DFT results

- amorphous In-Ga oxide (In:Ga = 2:1), In atom (with a share of the trapped electrons; neighbours O at 2.09, 2.13 and 2.23 Å; nearest metal In at 2.83 Å; 3.17 Å from the defect) at interstitial H (charge -1; as a hydroxyl; nearest metals In at 2.8 Å, In at 2.9 Å, Ga at 2.9 Å, In at 3.0 Å and In at 3.1 Å): HSE06 ΔSCF on r²SCAN geometries (remark: not checked against measurements; a learned potential made the glass; metals trap two of the electrons, and in HSE06 such forms are almost never as stable as charge +1; includes a lasting rearrangement of the glass; without the cell's charged background, about 0.2 eV higher per unit of positive charge) In 3d core-level shift (CLS) from the mean In binding energy in the pristine film -0.51 eV
- non-crystalline In-Ga oxide of metal composition In:Ga = 3:1, In atom (with a share of the trapped electrons; neighbours O at 2.12, 2.15, 2.19 and 2.23 Å; nearest metal In at 2.91 Å; 5.06 Å from the defect) at an O vacancy holding one H (charge -1; as H on metal; the missing O was bonded to 3 In and 1 Ga; nearest metals In at 1.9 Å, In at 2.0 Å, Ga at 2.1 Å, In at 2.7 Å and Ga at 3.7 Å): HSE06 ΔSCF on r²SCAN geometries (remark: not checked against measurements; a learned potential made the glass; it may ionize in a larger cell; metals trap two of the electrons, and in HSE06 such forms are almost never as stable as charge +1; without the cell's charged background, about 0.2 eV higher per unit of positive charge) In 3d core-level shift (CLS) from the mean In binding energy in the pristine film -0.28 eV
- amorphous InGaZnO4, In atom (neighbours O at 2.00, 2.13 and 2.15 Å; H at 1.73 Å; nearest metal Zn at 3.29 Å; 1.73 Å from the defect) at an O vacancy with one H 3.5 Å away (charge -1; as H on metal; the missing O was bonded to 3 In and 1 Zn; the metals nearest to the vacant site are Zn at 1.5 Å, Zn at 1.7 Å, Zn at 1.8 Å, Zn at 2.4 Å and Zn at 3.2 Å): LAK ΔSCF on r²SCAN geometries (remark: not checked against measurements; a learned potential made the glass; metals trap two of the electrons, and in HSE06 such forms are almost never as stable as charge +1; includes a lasting rearrangement of the glass; without the cell's charged background, about 0.2 eV higher per unit of positive charge) In 3d core-level shift (CLS) from the mean In binding energy in the pristine film -0.18 eV